Q: What does r²SCAN give for the fcc Ir(111)/bcc Mo(110)/fcc Ir(111) sandwich with 4 atomic layers of Mo (written from the bottom layer up, lattice-matched with 15:14:15 surface cells, strains up to 1.4%, close-packed rows misoriented by 11° at the lower interface and 11° at the upper, upper lead in the same crystal orientation as the lower) (remark: an idealized interface)?
A: The Q$_{Bader}$/A of the lower Ir is -4.9 e/nm², the net Bader charge per unit area of the Mo is 9.8 e/nm² and the top Ir net Bader charge per unit interface area is -4.9 e/nm².